Bi2SbTe (space group #166), recoil-free γ-ray resonance absorption by antimony-121 | r2SCAN+rVV10 | isomer shift against InSb (Sb): -1.39 mm/s
PtTi6Sb (space group #200), recoil-free γ-ray resonance absorption by antimony-121 | r²SCAN | isomer shift against InSb (Sb): 2.68 mm/s | quadrupole coupling (Sb): -0.09 mm/s | field gradient Vzz (Sb): 0.196 ×10²¹ V/m² | field gradient's asymmetry (Sb): 0.65
YHfSbO6 (space group P-31c), 121Sb Mössbauer spectrum | r²SCAN | isomer shift against InSb (Sb): 8.34 mm/s | quadrupole coupling (Sb): -1.19 mm/s | field gradient Vzz (Sb): 2.71 ×10²¹ V/m² | field gradient's asymmetry (Sb): 0.00
MnHf3Sc3Sb2 (space group #189), recoil-free γ-ray resonance absorption by antimony-121 | r²SCAN | isomer shift against InSb (Sb): 1.93 mm/s | quadrupole coupling (Sb): -0.35 mm/s | field gradient Vzz (Sb): 0.80 ×10²¹ V/m² | field gradient's asymmetry (Sb): 0.00
ZrSrSb (space group #129), recoil-free γ-ray resonance absorption by antimony-121 | r2SCAN+rVV10 | isomer shift against InSb (Sb): 1.88 mm/s | quadrupole coupling (Sb): -1.81 mm/s | field gradient Vzz (Sb): 4.13 ×10²¹ V/m² | field gradient's asymmetry (Sb): 0.00
CsK2Sb2Br9 (space group P-3m1), 121Sb Mössbauer spectrum | r2SCAN+rVV10 | isomer shift against InSb (Sb): -8.69 mm/s | quadrupole coupling (Sb): 1.71 mm/s | field gradient Vzz (Sb): -3.90 ×10²¹ V/m² | field gradient's asymmetry (Sb): 0.00
Ni4SbAs (space group #74), recoil-free γ-ray resonance absorption by antimony-121 | r²SCAN | isomer shift against InSb (Sb): 0.94 mm/s | quadrupole coupling (Sb): -7.57 mm/s | field gradient Vzz (Sb): 17.3 ×10²¹ V/m² | field gradient's asymmetry (Sb): 0.49
Au2SbTe (space group #160), recoil-free γ-ray resonance absorption by antimony-121 | r²SCAN | isomer shift against InSb (Sb): -3.09 mm/s | quadrupole coupling (Sb): -1.73 mm/s | field gradient Vzz (Sb): 3.94 ×10²¹ V/m² | field gradient's asymmetry (Sb): 0.00
YbCa2SbBr3 (space group #123), recoil-free γ-ray resonance absorption by antimony-121 | r2SCAN+rVV10 | isomer shift against InSb (Sb): 1.85 mm/s | quadrupole coupling (Sb): -0.05 mm/s | field gradient Vzz (Sb): 0.125 ×10²¹ V/m² | field gradient's asymmetry (Sb): 0.00
SbSiTe3 (space group #148), recoil-free γ-ray resonance absorption by antimony-121 | r2SCAN+rVV10 | isomer shift against InSb (Sb): -7.09 mm/s | quadrupole coupling (Sb): -1.91 mm/s | field gradient Vzz (Sb): 4.37 ×10²¹ V/m² | field gradient's asymmetry (Sb): 0.00
Sc2SbO (space group Pmmn), 121Sb Mössbauer spectrum | r²SCAN | isomer shift against InSb (Sb): 1.61 mm/s | quadrupole coupling (Sb): -0.11 mm/s
InSbBr4 (space group #15), recoil-free γ-ray resonance absorption by antimony-121 | r2SCAN+rVV10 | isomer shift against InSb (Sb): -6.56 mm/s | quadrupole coupling (Sb): 7.13 mm/s | field gradient Vzz (Sb): -16.3 ×10²¹ V/m² | field gradient's asymmetry (Sb): 0.30
Al2SbP (space group #122), recoil-free γ-ray resonance absorption by antimony-121 | r2SCAN+rVV10 | isomer shift against InSb (Sb): 1.58 mm/s | quadrupole coupling (Sb): 0.71 mm/s | field gradient Vzz (Sb): -1.63 ×10²¹ V/m² | field gradient's asymmetry (Sb): 0.00
Cu12Sb4S13 tetrahedrite, recoil-free γ-ray resonance absorption by antimony-121 | r²SCAN | isomer shift against InSb (Sb): -3.37 mm/s | quadrupole coupling (Sb): 10.37 mm/s | field gradient Vzz (Sb): -23.6 ×10²¹ V/m² | field gradient's asymmetry (Sb): 0.00
Y7SbP5 (space group #63), recoil-free γ-ray resonance absorption by antimony-121 | r2SCAN+rVV10 | isomer shift against InSb (Sb): 1.51 mm/s | quadrupole coupling (Sb): 5.05 mm/s | field gradient Vzz (Sb): -11.5 ×10²¹ V/m² | field gradient's asymmetry (Sb): 0.77
TlSbH2F8 (space group #12), recoil-free γ-ray resonance absorption by antimony-121 | r2SCAN+rVV10 | isomer shift against InSb (Sb): 9.90 mm/s | quadrupole coupling (Sb): 1.26 mm/s | field gradient Vzz (Sb): -2.88 ×10²¹ V/m² | field gradient's asymmetry (Sb): 0.28
La6SiSb2Se3 (space group #12), recoil-free γ-ray resonance absorption by antimony-121 | r2SCAN+rVV10 | isomer shift against InSb (Sb): 1.15 mm/s | quadrupole coupling (Sb): -0.83 mm/s | field gradient Vzz (Sb): 1.90 ×10²¹ V/m² | field gradient's asymmetry (Sb): 0.40
Pd12Ga3Sb (space group P4/mmm), 121Sb Mössbauer spectrum | r²SCAN | isomer shift against InSb (Sb): 0.29 mm/s | quadrupole coupling (Sb): -1.16 mm/s | field gradient Vzz (Sb): 2.65 ×10²¹ V/m² | field gradient's asymmetry (Sb): 0.00
VTi4SiSb2 (space group #140), recoil-free γ-ray resonance absorption by antimony-121 | r²SCAN | isomer shift against InSb (Sb): 2.38 mm/s | quadrupole coupling (Sb): -4.91 mm/s | field gradient Vzz (Sb): 11.2 ×10²¹ V/m²
La4Sb3 (space group I-43d), 121Sb Mössbauer spectrum | r2SCAN+rVV10 | isomer shift against InSb (Sb): 1.28 mm/s | quadrupole coupling (Sb): -2.92 mm/s | field gradient Vzz (Sb): 6.67 ×10²¹ V/m² | field gradient's asymmetry (Sb): 0.00
PbSbO5P (space group #2), recoil-free γ-ray resonance absorption by antimony-121 | r²SCAN | isomer shift against InSb (Sb): -6.11 mm/s | quadrupole coupling (Sb): 19.44 mm/s | field gradient Vzz (Sb): -44.3 ×10²¹ V/m² | field gradient's asymmetry (Sb): 0.27
Ba4GeSb (space group C2/c), 121Sb Mössbauer spectrum | r²SCAN | isomer shift against InSb (Sb): 0.97 mm/s | quadrupole coupling (Sb): -2.70 mm/s | field gradient Vzz (Sb): 6.17 ×10²¹ V/m² | field gradient's asymmetry (Sb): 0.58
Ce2SbS5Br (space group #14), recoil-free γ-ray resonance absorption by antimony-121 | r²SCAN | isomer shift against InSb (Sb): -3.84 mm/s | quadrupole coupling (Sb): 11.35 mm/s | field gradient Vzz (Sb): -25.9 ×10²¹ V/m² | field gradient's asymmetry (Sb): 0.31
Tl2SbBr5 (space group #5), recoil-free γ-ray resonance absorption by antimony-121 | r2SCAN+rVV10 | isomer shift against InSb (Sb): -8.15 mm/s | quadrupole coupling (Sb): -0.54 mm/s | field gradient Vzz (Sb): 1.23 ×10²¹ V/m² | field gradient's asymmetry (Sb): 0.49
AuBaSb (space group #109), recoil-free γ-ray resonance absorption by antimony-121 | r2SCAN+rVV10 | isomer shift against InSb (Sb): 1.25 mm/s | quadrupole coupling (Sb): 11.17 mm/s | field gradient Vzz (Sb): -25.5 ×10²¹ V/m² | field gradient's asymmetry (Sb): 0.12
BiCaBaSbO6 (space group #16), recoil-free γ-ray resonance absorption by antimony-121 | r²SCAN | isomer shift against InSb (Sb): 7.64 mm/s | quadrupole coupling (Sb): 0.56 mm/s | field gradient Vzz (Sb): -1.28 ×10²¹ V/m² | field gradient's asymmetry (Sb): 0.91
Y2CoSb (space group P21/m), 121Sb Mössbauer spectrum | r²SCAN | isomer shift against InSb (Sb): 1.86 mm/s | quadrupole coupling (Sb): -0.88 mm/s | field gradient Vzz (Sb): 2.00 ×10²¹ V/m² | field gradient's asymmetry (Sb): 0.24
IrSbTe (space group #14), recoil-free γ-ray resonance absorption by antimony-121 | r²SCAN | isomer shift against InSb (Sb): 0.47 mm/s | quadrupole coupling (Sb): -13.99 mm/s | field gradient Vzz (Sb): 31.9 ×10²¹ V/m² | field gradient's asymmetry (Sb): 0.12
Au3Pd6Sb (space group #11), recoil-free γ-ray resonance absorption by antimony-121 | r²SCAN | isomer shift against InSb (Sb): 1.16 mm/s | quadrupole coupling (Sb): 3.37 mm/s | field gradient Vzz (Sb): -7.68 ×10²¹ V/m² | field gradient's asymmetry (Sb): 0.95
Hf2Ni2Sb (space group P4/mbm), 121Sb Mössbauer spectrum | r²SCAN | isomer shift against InSb (Sb): 2.76 mm/s | quadrupole coupling (Sb): 3.98 mm/s | field gradient Vzz (Sb): -9.09 ×10²¹ V/m² | field gradient's asymmetry (Sb): 0.00
MnSbSe2Br (space group #62), recoil-free γ-ray resonance absorption by antimony-121 | r2SCAN+rVV10 | isomer shift against InSb (Sb): -6.11 mm/s | quadrupole coupling (Sb): 7.70 mm/s | field gradient Vzz (Sb): -17.6 ×10²¹ V/m² | field gradient's asymmetry (Sb): 0.06
Cd2SbP2I (space group #15), recoil-free γ-ray resonance absorption by antimony-121 | r2SCAN+rVV10 | isomer shift against InSb (Sb): -0.30 mm/s | quadrupole coupling (Sb): 13.90 mm/s | field gradient Vzz (Sb): -31.7 ×10²¹ V/m² | field gradient's asymmetry (Sb): 0.67